Q: What does HSE06 give for PtCs6Te2 (Fm-3m, no. 225)?
A: The calculated band gap is 2.0 eV.

Task: estimate the r²SCAN, for the best-conducting or the mean polarisation result for Sr3N (P63/mcm).
Answer: energy of the lowest plasmon for the best-conducting or the mean polarisation 1.83 eV

Task: estimate the PBEsol with the coupling to phonons result for NaK (P6_3/mmc, no. 194).
Answer: Sommerfeld coefficient γ 3.52 mJ/(mol K²)

Task: estimate the r2SCAN result for BeRaO2 (Cmce, no. 64).
Answer: calculated least direct gap 4.65 eV

Q: What does PBEsol give for AgSc4C2I (P-6m2, no. 187)?
A: The resistivity at 300 K of a square wire 8 nm wide is 58.8 μΩ cm.

Task: estimate the r²SCAN+rVV10 result for Cs3SbTe3 (R3m, no. 160) (temperature: 300).
Answer: lattice thermal conductivity in its best direction at 300 K by the Boltzmann equation in r2SCAN 0.60 W/(m K), lattice thermal conductivity in its worst direction at 300 K by the Boltzmann equation in r2SCAN 0.29 W/(m K), ratio of the best direction's lattice thermal conductivity to the worst's at 300 K by the Boltzmann equation in r2SCAN 2.06, mean lattice thermal conductivity with one isotope of each element at 300 K by the Boltzmann equation in r2SCAN 0.40 W/(m K), mean width of the phonons, as a share of their frequency, at 300 K by the Boltzmann equation in r2SCAN 4.1 % and free path beyond which half of the heat is carried at 300 K by the Boltzmann equation in r2SCAN 6.1 nm

Task: estimate the a learned potential, at 300 K with vibrations, on a structure that the potential relaxed and DFT didn't result for V3BN (Cmcm, no. 63).
Answer: volume at 300 K with vibrations by a learned potential 9.95 Å³ per atom

Task: estimate the r2SCAN result for Fe2CuGe (F-43m).
Answer: formation energy 0.1 eV per atom

Q: What does r2SCAN give for Nb3TiLi2N6 (Pmm2, no. 25)?
A: The density is 5.96 g/cm³, the energy above competing phases is 19 meV/atom, the cohesive energy is 6.00 eV/atom and the states at Fermi level is 0.24 per eV per atom.

Q: What does r²SCAN+rVV10 give for Ta4Sc2O2Se11 (P-1, no. 2)?
A: The calculated least direct gap is 0.63 eV.

Q: What does r²SCAN, of the electrons alone, at long wavelengths give for HfK4Te3Cl2 (Cmcm, no. 63)?
A: The birefringence is 1.215 and the refractive index is 2.393.

Q: What does r²SCAN+rVV10 give for Li2WO6Te (P31c, no. 159)?
A: The net magnetic moment is 0.0 μB per atom.

Task: estimate the HSE06+D3 result for cadmium(II) sulfide (P6_3/mmc, no. 194).
Answer: calculated band gap 2.1 eV
In the lab, CdS (wurtzite, P63mc) shows a band gap of 2.5 eV (bulk).

Q: What does G0W0 from r²SCAN (with r²SCAN's spin-orbit coupling added) give for indium zinc sulfide (P2_1/m, no. 11)?
A: The calculated least direct gap by G0W0 with spin-orbit coupling is 2.81 eV and the calculated excess of the least direct gap over the band gap by G0W0 with spin-orbit coupling is 0.00 eV.

Task: estimate the rev-vdW-DF2 result for CaCl2-type platinum(IV) oxide.
Answer: formation energy -0.6 eV per atom
In the lab, PtO2 (phase not stated) shows a formation enthalpy of -133.3 kJ/mol.

Task: estimate the PBE result for ReMo2Ta2Hf (P4/mmm, no. 123).
Answer: density 14.84 g/cm³, energy above competing phases 66 meV/atom, cohesive energy 7.39 eV/atom and states at Fermi level 0.77 per eV per atom

Q: What does HSE06 give for RhInSr3O6 (R-3c, no. 167)?
A: The calculated band gap is 3.4 eV.

Q: What does PBEsol give for BiPbO2F (P222_1, no. 17)?
A: The formation energy is -1.5 eV per atom.

Task: estimate the r²SCAN+rVV10 result for Cu2KSb4 (C2/c, no. 15) (spin polarisation off).
Answer: density 5.46 g/cm³, cohesive energy 3.00 eV/atom and states at Fermi level 0.249 per eV per atom

Q: What does r²SCAN+rVV10 give for PtLi2N (P6/mmm, no. 191)?
A: The width of the clear window above the lowest plasmon is 0.25 eV, the width of the hyperbolic range of photon energy is 2.37 eV, the chroma C* is 1, the lightness L* is 74, the redness a* is 1 and the yellowness b* is -1.

Task: estimate the r2SCAN result for Heusler SnPd2Lu.
Answer: share of sunlight that a flat surface absorbs 43 %, plasmonic quality −ε1/ε2 at 633 nm 0.46, reflectance at 633 nm 62 % and transmittance of daylight through a film 10 nm thick 34 %

Task: estimate the r²SCAN, of the electrons alone, at long wavelengths result for SrZrN2 (P63/mmc).
Answer: birefringence 0.050 and refractive index 2.953

Task: estimate the isotropic Eliashberg theory in r²SCAN result for CaPdSi3 (I4mm).
Answer: superconducting temperature by isotropic Eliashberg theory in r2SCAN 3.6 K

Q: What does r2SCAN give for Pt3SrP (P4mm, no. 99)?
A: The net magnetic moment is 0.0 μB per atom.

Q: What does time-dependent LDA give for AlOs2Si (Fm-3m, no. 225)?
A: The main peak of electron energy loss by TDDFT is 24.9 eV.

Q: What does HSE06+D3 give for AgGe2P3 (Imm2)?
A: The calculated band gap is 0.2 eV.

Task: estimate the r²SCAN+rVV10 result for KYTe2 (R-3m).
Answer: density 4.55 g/cm³, energy above competing phases -161 meV/atom and cohesive energy 4.23 eV/atom

Task: estimate the r2SCAN result for PdZrP (Pnma, no. 62).
Answer: mean ε2 of the transitions between bands from 800 to 2500 nm 23.8, mean absorption of a small sphere in water from 700 to 1350 nm 5.1 μm² per μm³ and mean absorption of a small sphere in water from 400 to 700 nm 11.8 μm² per μm³

Q: What does an independent-particle absorption spectrum (r²SCAN, shifted to HSE06's gap) give for NbTaO5 (I4/mmm, no. 139)?
A: The birefringence at 589 nm is 0.016, the refractive index at 589 nm is 2.16 and the calculated height of the onset of absorption above the band gap is 1.59 eV.

Task: estimate the r2SCAN result for zinc-blende gallium(III) phosphide (temperature: 300, carriers: holes, doping: 19).
Answer: rate at which polar phonons scatter holes in the pure crystal at 300 K 13.3 per ps, electronic permittivity, as AMSET was given it 9.4, static permittivity, as AMSET was given it 11.4, polar phonon's effective energy 49 meV and longitudinal modulus, as AMSET was given it 165 GPa

Task: estimate the r2SCAN result for zinc aluminum selenide (Pmm2, no. 25).
Answer: net magnetic moment 0.0 μB per atom

Q: What does r2SCAN give for CsGaSeBr2 (P-1)?
A: The formation energy is -1.3 eV per atom.